transition-state theory with Eckart tunneling on ωB97M-V//ωB97X-D3(BJ) run on gas-phase abstraction reaction between Sc(N(CH3)2)3 and hydrogen atoms producing Sc(CH3NCH2)(N(CH3)2)2 plus H2 (remark: not checked against measurements; in ωB97M-V at 300 °C it's limited by collisions, so only an upper bound; overstated, as the saddle lies below the reactants) finished: common logarithm of the high-pressure limiting rate coefficient in cm³ molecule⁻¹ s⁻¹ at 100 °C = -8.7, common logarithm of the high-pressure limiting rate coefficient in cm³ molecule⁻¹ s⁻¹ at 200 °C = -8.7, common logarithm of the high-pressure limiting rate coefficient in cm³ molecule⁻¹ s⁻¹ at 300 °C = -8.8, common logarithm of the high-pressure limiting rate coefficient in cm³ molecule⁻¹ s⁻¹ at 400 °C = -8.9